{"compound": "tetragonal Nb4FeCu3", "space_group": "P4/mmm", "method": "PBEsol+DMFT", "largest lasting moment of a d shell in the paramagnet [μB]": 0.477, "largest instantaneous moment of a d shell [μB]": 1.825}
{"compound": "Co3Pd2Ge3", "space_group": "P3m1", "system": "on the lattice of Co3Pd2Ni3", "method": "PBEsol+DMFT", "largest lasting moment of a d shell in the paramagnet [μB]": 0.557, "largest instantaneous moment of a d shell [μB]": 1.513, "mass enhancement of the quasiparticles": 1.659}
{"compound": "rhombohedral HfTi2Cr2N5", "space_group": "R3m", "system": "R3m chemical order, 10% hetero-pairs", "method": "PBEsol+DMFT", "remark": "not the ground state", "largest lasting moment of a d shell in the paramagnet [μB]": 2.744, "largest instantaneous moment of a d shell [μB]": 2.999}
{"compound": "PdNi4In", "space_group": "P-6m2", "method": "PBEsol+DMFT", "largest lasting moment of a d shell in the paramagnet [μB]": 0.324, "largest instantaneous moment of a d shell [μB]": 1.022, "mass enhancement of the quasiparticles": 2.173}
{"compound": "orthorhombic Ru2Co2Ni3", "space_group": "Cmmm", "method": "PBEsol+DMFT", "largest lasting moment of a d shell in the paramagnet [μB]": 0.959, "largest instantaneous moment of a d shell [μB]": 1.665, "mass enhancement of the quasiparticles": 2.151}
{"compound": "SrWNiAs2", "space_group": "I-4m2", "method": "PBEsol+DMFT", "largest lasting moment of a d shell in the paramagnet [μB]": 0.053, "largest instantaneous moment of a d shell [μB]": 0.978, "mass enhancement of the quasiparticles": 1.058}
{"compound": "FeCo2B", "space_group": "Pnma", "method": "PBEsol+DMFT", "largest lasting moment of a d shell in the paramagnet [μB]": 1.882, "largest instantaneous moment of a d shell [μB]": 2.388}
{"compound": "orthorhombic Ta2Mn2FeAl", "space_group": "Cmcm", "method": "PBEsol+DMFT", "largest lasting moment of a d shell in the paramagnet [μB]": 0.954, "largest instantaneous moment of a d shell [μB]": 2.183, "mass enhancement of the quasiparticles": 2.218}
{"compound": "tetragonal Hf2Ir2CoNiAl2", "space_group": "P-4m2", "system": "under uniaxial strain of -2% in the [100] direction", "method": "PBEsol+DMFT", "largest lasting moment of a d shell in the paramagnet [μB]": 0.700, "largest instantaneous moment of a d shell [μB]": 1.509, "mass enhancement of the quasiparticles": 1.774}
{"compound": "tetragonal potassium manganese fluoride", "space_group": "I4/mcm", "system": "under uniaxial strain of +3% in the [001] direction", "method": "PBEsol+DMFT", "remark": "not the ground state", "largest lasting moment of a d shell in the paramagnet [μB]": 4.914, "largest instantaneous moment of a d shell [μB]": 4.922}
{"compound": "trigonal Sn3Mn3Se2Te4", "space_group": "P3m1", "method": "PBEsol+DMFT", "largest lasting moment of a d shell in the paramagnet [μB]": 4.741, "largest instantaneous moment of a d shell [μB]": 4.768}
{"compound": "tetragonal triniobium aluminide (Nb3Al)", "space_group": "P4/mmm", "method": "PBEsol+DMFT", "largest lasting moment of a d shell in the paramagnet [μB]": 0.090, "largest instantaneous moment of a d shell [μB]": 1.754, "mass enhancement of the quasiparticles": 1.103}